Calculated properties

Calculations on L21 InCu2Ti with DFT (PBEsol) (remark: without LO-TO splitting) yield a highest phonon wavenumber at q = 0 (without LO–TO splitting) of 218 cm-1.
Calculations on CaAsS3 in No. 148 with rVV10 yield an average electron effective mass of 0.88 m₀.
With RPA@r2SCAN, we obtain for Al4N3P in No. 156 an E_f of -1.15 eV atom⁻¹.
Calculations on AgTlSe2 in R-3m (+1.2% biaxial strain in the (11-20) plane) with PET-MAD-S 1.6 (machine-learned potential) yield a lowest zone-center optical phonon frequency (negative if imaginary) of 41.70 cm-1.
With DFT (PBEsol), we obtain for B3 beryllium sulphide (uniaxially strained by +1% along [110]) a cell volume per atom of 14.3 Å³/atom.
Calculations on In3AuSb4 in I-42m with HSE06 hybrid DFT yield a calculated VBM–CBM gap of 0.00 eV.
Calculations on the lanthanum gold arsenide LaAuAs in No. 109 with HISS yield an average DOS within approximately ±0.2 eV of the Fermi level of 0.383 states/eV per atom.
With r2SCAN meta-GGA, we obtain for ordered Zr0.5Ti0.5As in No. 164 a D_calc of 6.316 g cm⁻³, a ⟨d_NN⟩ of 2.653 Å, a lattice parameter a of 3.678 Å, a length of lattice vector c of 12.97 Å and an average As-site bond length (6 nearest neighbors) of 2.672 Å.